DFT results

Crystal & Symmetry & experiment & Method & Remark & Result \\
\hline
lithium fluoride & Fm-3m, no. 225 & band gap 13.6 eV (direct), density 2.6 g/cm³ (rock-salt) & r2SCAN0 & - & calculated smallest direct gap 13.31 eV; mass density 2.78 g cm⁻³; ΔE vs. competing phases -782 meV/atom \\
Zn3BeS4 & R3m, no. 160 & - & r2SCANh & - & calculated smallest direct gap 3.84 eV; mass density 3.78 g cm⁻³; ΔE vs. competing phases 39 meV/atom \\
potassium tetraselenotungstate & Pnma, no. 62 & - & HSE06 & - & calculated smallest direct gap 1.81 eV \\
Cu2ZnSnTe2Se2 & P1, no. 1 & - & HSE06 & - & calculated smallest direct gap 0.76 eV \\
Ba7B4S13 & C2/c & - & HSEsol & - & calculated smallest direct gap 3.33 eV; mass density 3.91 g cm⁻³; ΔE vs. competing phases -12 meV/atom \\
Mg2Ga2Te5 & C2, no. 5 & - & HSE06 & - & calculated smallest direct gap 2.26 eV; calculated band gap including spin-orbit coupling 2.01 eV; mass density 4.59 g cm⁻³; ΔE vs. competing phases 24 meV/atom \\
Ca3Zr2O7 & Cmcm, no. 63 & - & HSE06 & - & calculated smallest direct gap 5.05 eV \\
PbDy2Te4 & P2/m, no. 10 & - & HSE06 & 4f levels left out & calculated smallest direct gap 1.74 eV; calculated band gap including spin-orbit coupling 1.32 eV \\
AgAlSnS4 & Imma, no. 74 & - & HSE06 & - & calculated smallest direct gap 1.48 eV \\
Rb2Te3 & Pnma, no. 62 & - & HSEsol & - & calculated smallest direct gap 1.56 eV; mass density 4.65 g cm⁻³; ΔE vs. competing phases -28 meV/atom \\
Cd2SnSe4 & I-4, no. 82 & - & r2SCAN+rVV10 & - & calculated smallest direct gap 1.19 eV \\
Ca3MgO4 & Cmmm & - & r2SCAN0 & - & calculated smallest direct gap 6.81 eV; mass density 3.45 g cm⁻³; ΔE vs. competing phases 92 meV/atom \\
CaMn2O4 & P21/c & - & r2SCAN+U & - & calculated smallest direct gap 2.17 eV \\
scheelite-type CaZnF4 & - & - & HSEsol & - & calculated smallest direct gap 7.70 eV; mass density 4.04 g cm⁻³; ΔE vs. competing phases 13 meV/atom \\
Cu4HfTe4 & P-43m, no. 215 & - & r2SCAN+rVV10 & - & calculated smallest direct gap 1.69 eV \\
Ba4In2Te2Se5 & P4/mbm, no. 127 & - & HSE06 & - & calculated smallest direct gap 2.71 eV \\
La3BiO6 & R-3 & - & r2SCAN & - & calculated smallest direct gap 3.22 eV; calculated band gap including spin-orbit coupling 2.80 eV \\
CaY2Te4 & C2/m, no. 12 & - & HSE06 & - & calculated smallest direct gap 1.95 eV; calculated band gap including spin-orbit coupling 1.33 eV \\
BiClF8 & P-1, no. 2 & - & HSE06+D3 & - & calculated smallest direct gap 4.60 eV; mass density 4.15 g cm⁻³; ΔE vs. competing phases -18 meV/atom \\
CuZn2GaS4 & I-4, no. 82 & - & r2SCAN & - & calculated smallest direct gap 1.62 eV \\
Li2TaNbO6 & R3, no. 146 & - & HSE06 & - & calculated smallest direct gap 5.22 eV; calculated band gap including spin-orbit coupling 5.10 eV; mass density 6.06 g cm⁻³; ΔE vs. competing phases 2 meV/atom \\
CuHgInTe3 & Cm, no. 8 & - & HSE06 & - & calculated smallest direct gap 0.53 eV; mass density 6.57 g cm⁻³; ΔE vs. competing phases 7 meV/atom \\
NaInNb(PO4)3 & R-3 & - & r2SCAN & - & calculated smallest direct gap 3.62 eV \\
Sc2SeS2 & P-3m1, no. 164 & - & HSE06+D3 & - & calculated smallest direct gap 2.12 eV; calculated band gap including spin-orbit coupling 1.83 eV; mass density 3.87 g cm⁻³; ΔE vs. competing phases 155 meV/atom \\